Computed values

formula	symmetry	system	functional	remark	result
protonolysis reaction SiHCl(OCH$_{3}$)$_{2}$(g) + CH$_{3}$OH(g) → SiH(OCH$_{3}$)$_{3}$(g) + HCl(g)	-	-	transition-state theory with Eckart tunneling on PBE0-D3(BJ)//ωB97X-D3(BJ)	the same calculation in ωB97M-V missed its lab check on rates	log₁₀ of the second-order rate constant (cm³ molecule⁻¹ s⁻¹) in the infinite-pressure limit at 100 °C -22.4; log₁₀ of the second-order rate constant (cm³ molecule⁻¹ s⁻¹) in the infinite-pressure limit at 200 °C -20.8; log₁₀ of the second-order rate constant (cm³ molecule⁻¹ s⁻¹) in the infinite-pressure limit at 300 °C -19.8; log₁₀ of the second-order rate constant (cm³ molecule⁻¹ s⁻¹) in the infinite-pressure limit at 400 °C -19.1
clean 2×1-reconstructed Ge(001) surface	-	band of the antisymmetric Si-H stretch of SiH2 bonded to Ge and Si (one mode per cell) at the reacting site after the step Si2H6(g) → Si2H5* + H* (at neighbouring atoms of two dimers in one row (bare Ge and bare Ge)), 2.6 nm² supercell	r2SCAN+rVV10	not checked against measurements; the product may have lower forms	integrated IR absorption intensity per cell, polarised along the surface normal 0.1 km/mol
loss of one H atom from adsorbed (CH$_{3}$)$_{3}$CNH$_{2}$ to the Ru(0001) surface, leaving CH$_{3}$C(CH$_{2}$)(CH$_{3}$)NH$_{2}$* and H*, at a C$_{2}$H$_{5}$ precoverage of 4.9 per nm²	-	1.02 nm² surface supercell	harmonic transition-state theory on r2SCAN+rVV10//rev-vdW-DF2	the same calculation in rev-vdW-DF2 missed its lab check on clean surfaces' barriers; the layer has a lower arrangement that the search missed; the layer rearranges into a higher form than its reference, and a lower one may exist; the search may have missed a lower arrangement of the layer; any barrier to entering the layer is left out; may be too fast, as any rise to the separated fragments isn't counted	log10 of the reactive sticking coefficient at 300 °C, neglecting site blocking by the layer -5.4
ZrO$_{2}$:(Zn,Mo) in the polar Pca2₁ phase, on 3.12% and 3.12% of cation sites respectively	-	σ = 0, one Zr$_{30}$ZnMoO$_{64}$ SQS supercell, coherent polarization reversal with polar/spacer layer exchange	r2SCAN+rVV10	not checked against measurements	energy of the switched state relative to the initial state, with the dopant sites unchanged -1.3 meV per formula unit; spontaneous polarization P$_{s}$ (half the switched charge along c) 52.2 μC cm⁻²
HCOOH* → HCO* + OH* on (CH$_{3}$)$_{3}$CN/Mo(110) ((CH$_{3}$)$_{3}$CN precoverage = 2.9 nm⁻²)	-	1.75 nm² surface supercell	RPBE//rev-vdW-DF2	the clean surface's cell may differ in width	difference in gas-referenced transition-state energy between the covered and clean surfaces (covered − clean) 0.96 eV
gaseous SeH(hmds)	-	name: (bis(trimethylsilyl)amido)hydridoselenium	G0W0@ωB97X-D3(BJ)//ωB97X-D3(BJ)	-	vertical ionization energy from occupied level 7 (counted from the HOMO, degenerate levels as one) 13.4 eV; vertical ionization energy from occupied level 8 (counted from the HOMO, degenerate levels as one) 13.8 eV; vertical ionization energy from occupied level 9 (counted from the HOMO, degenerate levels as one) 14.2 eV; vertical ionization energy from occupied level 10 (counted from the HOMO, degenerate levels as one) 14.6 eV; vertical ionization energy from occupied level 11 (counted from the HOMO, degenerate levels as one) 15.2 eV; vertical ionization energy from occupied level 12 (counted from the HOMO, degenerate levels as one) 16.7 eV
Al	Fm-3m, #225	gold replacing aluminum at the 60-degree (1/2)⟨110⟩ dislocation, b = 1/2⟨110⟩, ξ ∥ ⟨110⟩, (111) glide plane, defect repeated periodically every 8.5 Å along the line	RPBE on PBEsol geometries	the same calculation in r2SCAN missed its lab check	defect–dislocation binding energy, positive for attraction 0.13 eV
α-quartz SiO$_{2}$	P3$_{2}$21, #154	$\mathrm{F_{O}}$–$\mathrm{Hf_{Si}}$ complex, μ$_{tot}$(q = +1) = 0 μB, μ$_{tot}$(q = 0) = 1 μB, q = +1 in a metastable atomic configuration	HSE06 + one-dimensional multiphonon theory	it has rearranged away from the named sites; one charge is never the lowest (negative U); the carrier changes its orbital on the way; one vibration describes it poorly; such values missed their lab check badly, and real capture can be far faster	direct non-radiative multiphonon capture cross-section for holes at 300 K, defect initially in charge state 0 9.8e-21 cm²; direct non-radiative multiphonon capture cross-section for holes at 150 K, defect initially in charge state 0 1.8e-21 cm²; direct non-radiative multiphonon capture cross-section for holes at 450 K, defect initially in charge state 0 4.8e-20 cm²; direct multiphonon hole capture coefficient at 300 K for the defect in charge state 0 5.6e-14 cm³/s; apparent activation energy E$_{σ}$ for hole capture at charge 0, from the cross-section near 300 K 0.09 eV
CO adsorbed on fluorinated monoclinic ZrO$_{2}$(001) with 7.5 bridging F per nm²	-	0.93 intact molecules per nm²	RPBE-D3//r2SCAN+rVV10	not checked against measurements	energy of adsorption, negative when adsorption is favorable -0.37 eV
zinc-blende GaP	F-43m, #216	$\mathrm{Ge_{P}}$ center, charge 0, spin 1/2, about C1 symmetry, nucleus: Ga with 3 P at 2.34 to 2.36 Å and 1 Ge at 2.52 Å, 2.52 Å from the atom with the most spin	DD-PBE0 on HSE06 geometries	sensitive to the k-mesh; the isotropic part lacks core polarization	⁶⁹Ga isotropic hyperfine coupling 58.9 MHz; axial hyperfine coupling constant b of ⁶⁹Ga (with A∥ = a + 2b) 39.3 MHz
zinc substituted for titanium at the (113) twin boundary in C54-structured TiSi$_{2}$	-	A = 0.72 nm² per solute, unit cell set with c > b > a	DFT (PBEsol)	not checked against measurements; the fracture surfaces are metastable	Rice-Wang change in work of separation per solute atom, solute at its most stable site on either fracture surface (negative if embrittling) -1.04 eV
2H-WSe$_{2}$	-	$\mathrm{V_{Se}}$ center, total magnetic moment 0 μB for q = 0 and 1 μB for q = -1	HISS	-	mass-weighted lattice relaxation ΔQ between the 0 and -1 charge states 2.26 amu^½ Å; peak atomic displacement for the 0/-1 charge-state pair 0.09 Å
oxygen vacancy near the interface between nitrided SiO$_{2}$ and the polar faces of 4H-SiC	-	0.6 Å into the amorphous SiO2 from interface 2, the C face, (000-1), of 4H-SiC against nitrided SiO2, total charge +1, reaction: among the atoms of Si-H-C, a step that breaks C-H and forms C-Si and O-H	HISS + transition-state theory with a kT/h prefactor	one path at one site in one model; a more direct path may be much lower; not checked against measurements	lg(k$_{f}$/s⁻¹), ZPE-corrected, at 125 °C -6.0; lg(k$_{f}$/s⁻¹), ZPE-corrected, at 400 °C 2.0
CoCl2(10-14)	-	ligand transfer Cl* + H(Me2amd) → Me2amd* + HCl (Me2amd = N,N'-dimethylacetamidinate), which hands Me2amd to a top Co atom (originally bonded to 5 Cl), 1.49 nm² cell	rev-vdW-DF2//r2SCAN+rVV10	not checked against measurements; the product has a lower form	overall reaction energy, separated reactants to separated products 0.55 eV; E$_{des}$(product) 0.40 eV
ferroelectric LiTaO3	R3c	Br on O's site	DD-RSH-CAM	-	shortest Br–O bond length, q = +5 1.78 Å; Br displacement from the ideal lattice site, charge state +5 1.73 Å; shortest Br–O bond length, q = +3 1.77 Å; Br displacement from the ideal lattice site, charge state +3 0.82 Å; shortest Br–Li bond length, q = +1 2.27 Å; Br displacement from the ideal lattice site, charge state +1 0.48 Å
Cr monomer at an A step (square microfacet) on Ni(111)	-	-	RPBE	the same calculation in r2SCAN+rVV10 missed its lab check on barriers	hop barrier on the terrace at the top of the step 0.036 eV; diffusion barrier for hopping along the lower step edge 0.237 eV; energy barrier for an adatom at the upper step edge to hop down to the lower terrace 0.509 eV; Schwoebel barrier for hopping over the step edge (descent saddle less terrace saddle) 0.490 eV; downhill exchange barrier at the step, from the upper edge 0.536 eV; additional step-edge barrier for exchange descent, taken as descent saddle energy minus terrace saddle energy 0.517 eV